At the r2SCAN+SOC level, the Nb-Cu-Pb compound Nb12Cu3Pb (#202) (remark: doubtful: it includes the strain energy of another functional's geometry) shows a mixing energy relative to Nb3Cu and Nb3Pb in the Pm-3n structure of 33.42 meV per atom.